Simulation summary

- zinc-blende SeZn, oxygen at an interstitial site (O_i): DD-RSH-CAM nearest-neighbor O-Se distance (charge state +1) 1.71 angstrom